{"formula": "vapor-phase elimination of atomic F from SF4 to give SF3", "xc": "r2SCAN-D4//ωB97X-D3(BJ)", "remark": "not checked against measurements", "bond dissociation energy at 0 K [eV]": 3.96}